First-principles data

Ga1 Nb1 (Cmcm), -1.5% (010) biaxial strain, out-of-plane dimension fixed by HSEsol => mean Fermi velocity ⟨v<sub>F</sub>⟩ 5.099 10⁵ m/s, E<sub>strained</sub> − E<sub>unstrained</sub> 10.11 meV atom⁻¹, mean in-plane stress (negative in compression) -7.016 GPa
LaRuZn (P-6m2) by LDA (remark: doubtful) => mean Fermi velocity ⟨v<sub>F</sub>⟩ 3.234 10⁵ m/s
Ag1 Al2 Zn1 (P4/mmm) by SCAN (remark: doubtful) => mean Fermi velocity ⟨v<sub>F</sub>⟩ 11.14 10⁵ m/s
Cd1 Rh2 Zn1 (Fm-3m) by PBEsol (remark: doubtful) => mean Fermi velocity ⟨v<sub>F</sub>⟩ 4.257 10⁵ m/s